Simulation summary

nickel rhodite (Imma, orthorhombic) was studied in r2SCAN+U, where its energetic preference for ferromagnetism over the lowest-lying alternative ordering equals -4 meV per magnetic atom. The (023) surface of Ti4ZnN2 (Cmcm) was studied in DFT (r2SCAN), where its E_surf equals 2.17 J m⁻². a TcZn3In8Sn4P16(112) slab (P-4m2, tetragonal) was studied in DFT (r2SCAN), where its E_surf equals 0.74 J m⁻². a BaCuGe(10-12) slab (P63/mmc, hexagonal) was studied in DFT (r2SCAN), where its vacuum work function equals 3.04 eV. BaIrZn2 (Cmcm) was studied in DFT (r2SCAN), where its atomic volume equals 23.0 A^3/atom. Within hybrid DFT (HSE06), CsGaGe4Se10 (I-4) is found to have a theoretical band gap E_g of 2.82 eV. Within DFT (r2SCAN), BaSiO3 (Pnma) is found to have a ρ_calc of 4.80 g/cc, a decomposition energy (negative if stable) of 95 meV atom⁻¹ and a crystal binding energy relative to isolated atoms of 6.19 eV atom⁻¹. When BaSiO3 (orthorhombic, P212121) is measured, the density is 4.399 g/cm³ (298 K). Within DFT (r2SCAN), Ti2TcFe (P4/mmm) is found to have a bulk modulus K of 155 GPa. Hf2ReIr (Fm-3m) was studied in DFT (r2SCAN), where its bulk modulus K equals 224 GPa. ordered CuGaGe0.5Si0.5S4 (C2, monoclinic) was studied in hybrid DFT (HSE06), where its atomic volume equals 20.6 A^3/atom. Within DFT (r2SCAN), Ga15RuN16 (Cm) is found to have an E_f of -0.51 eV atom⁻¹. Within DFT (r2SCAN), Al17O24(AsO4) (R3, rhombohedral) is found to have a ρ_calc of 3.77 g/cc, a decomposition energy (negative if stable) of 44 meV atom⁻¹ and a crystal binding energy relative to isolated atoms of 6.24 eV atom⁻¹.